{"compound": "alpha-Al2O3", "space_group": "R-3c, No. 167", "system": "complex formed by a H interstitial defect and a C substitutional on Al, charge -1, spin 1/2, about C1 symmetry, nucleus: O with 1 C at 1.40 Å and 3 Al at 1.83 to 2.20 Å, 1.4 Å from the atom with the most spin", "method": "PBEsol on HSE06 geometries", "remark": "this charge is never the stable one", "isotropic ¹⁷O hyperfine coupling a [MHz]": -17.6, "axial ¹⁷O hyperfine coupling b (A∥ = a + 2b) [MHz]": -15.0, "quadrupole coupling eQVzz/h of ¹⁷O [MHz]": -7.42, "net spin on the atom (in its Voronoi cell) [electrons]": 0.084}
{"compound": "monoclinic ZrO2", "space_group": "P21/c, No. 14", "system": "C interstitial defect, charge +3, spin 1/2, about C1 symmetry, nucleus: O with 4 Zr at 2.12 to 2.27 Å, 3.02 Å from the atom with the most spin", "method": "r²SCAN on HSE06 geometries", "remark": "this charge is never the stable one; in a test radical the isotropic part was over 25% off the all-electron value", "isotropic ¹⁷O hyperfine coupling a [MHz]": -6.48, "axial ¹⁷O hyperfine coupling b (A∥ = a + 2b) [MHz]": -3.16}
{"compound": "monoclinic HfO2", "system": "Al substitutional on Hf, charge +1, spin 1, about C1 symmetry, nucleus: O with 1 Al at 2.10 Å and 2 Hf at 2.25 to 2.36 Å, with the most spin", "method": "r²SCAN on HSE06 geometries", "remark": "a lower, rearranged state exists; in a test radical the isotropic part was over 25% off the all-electron value", "isotropic ¹⁷O hyperfine coupling a [MHz]": -49.7, "axial ¹⁷O hyperfine coupling b (A∥ = a + 2b) [MHz]": -56.3}
{"compound": "α-quartz SiO2", "system": "complex formed by interstitial O and a Ge substitutional on Si, charge +2, spin 1, about C1 symmetry, nucleus: O with 2 Si at 1.61 to 1.62 Å, 2.81 Å from the atom with the most spin", "method": "r²SCAN on HSE06 geometries", "remark": "in a test radical the isotropic part was over 25% off the all-electron value", "isotropic ¹⁷O hyperfine coupling a [MHz]": -1.68, "axial ¹⁷O hyperfine coupling b (A∥ = a + 2b) [MHz]": -1.72}